Within transition-state theory on r2SCAN+rVV10, SnCl4 adsorbed on dehydrated amorphous SiO2 with 1.4 free OH groups per nm² and strained, exposed Si atoms (simulation cell cross-section 1.45 nm²) (remark: not checked against measurements; one patch of a glass that a learned potential made; the slab has a lower form) is found to have a Arrhenius activation energy of molecular desorption (250 °C) of 0.78 eV, a log10 of the prefactor of molecular desorption in s⁻¹ (250 °C) of 16.9, a log10 of the rate constant of molecular desorption in s⁻¹ (150 °C) of 7.6, a log10 of the rate constant of molecular desorption in s⁻¹ (250 °C) of 9.4, a log10 of the rate constant of molecular desorption in s⁻¹ (350 °C) of 10.6 and a log10 of the rate constant of molecular desorption in s⁻¹ (450 °C) of 11.4. TiCl4 adsorbed on a full inhibitor layer of acetylacetone (enol) (bound by Hacac + NH2* → C5H7O2* + NH3; 3.4 per nm²), less one molecule per cell, on amorphous Si3N4 with surface densities of 4.3 NH2 and 4.3 NH per nm² (simulation cell cross-section 1.16 nm²) was studied in transition-state theory on HSE06-D3(BJ)//r2SCAN+rVV10 (remark: not checked against measurements; one patch of a glass that a learned potential made; the slab has a lower form; with estimated vibrations), where its Arrhenius activation energy of molecular desorption (250 °C) equals 1.05 eV, its log10 of the rate constant of molecular desorption in s⁻¹ (150 °C) equals 5.7, its log10 of the rate constant of molecular desorption in s⁻¹ (250 °C) equals 8.1 and its log10 of the rate constant of molecular desorption in s⁻¹ (350 °C) equals 9.7.